First-principles data

1. Al₅GaPAs₅ (Cm, no. 8): r2SCAN meta-GGA hole mass (harmonic mean over directions) 0.256 m_e
2. SnSi₃O₈ (Pmmm, no. 47), +2% biaxial strain in the (001) plane, other dimensions held: GGA-PBEsol hole mass (harmonic mean over directions) 1.397 m_e, energy relative to the unstrained cell 15.91 meV/atom, mean in-plane stress, positive in tension 14.11 GPa
3. W3MoO12 (Pmm2), +1.5% biaxial strain in the (001) plane: GGA-PBE (remark: doubtful) hole mass (harmonic mean over directions) 1.732 m_e
4. NaSr2SiI (P4mm): PET-OMat-S (machine-learned potential) volume 44.0 Å³/atom
5. Co₄Fe₅V (P4/mmm, no. 123): revPBE (remark: doubtful: it includes the strain energy of another functional's geometry) formation energy -0.04 eV/atom
6. Al₂Tl (P3̄m1, no. 164): DFT-LDA density of states within about 0.2 eV of the Fermi level 0.448 states/eV per atom, mean Fermi velocity 11.41 10⁵ m/s
7. Zn₂PbSeTe₂ (Cm, no. 8): GGA-PBEsol (remark: without LO-TO splitting) highest zone-center phonon frequency 203 cm-1
8. IrCo2 (P3m1), at 6 GPa: GGA-PBE volume 12.1 Å³/atom